Computed values

Calculations on rhombohedral Ag2 Ga1 Sr1 in R-3m with PBE yield a computed band gap of 0.00 eV.